DFT results

We ran LAK on r²SCAN geometries on an O atom (bonded to 3 In; to 3 In and 1 Zn without the defect; 2.70 Å from the defect) at an O vacancy (charge +2; the missing O was bonded to 3 In and 1 Zn; nearest metals In at 2.2 Å, In at 2.4 Å, In at 2.8 Å, In at 3.3 Å and Zn at 3.5 Å) in low-density amorphous InGaZnO4 (5.53 g/cm³) (remark: such values missed their lab check; a learned potential made the glass; includes a lasting rearrangement of the glass) and found that its ¹⁷O quadrupole coupling constant (C_Q) is 5.03 MHz.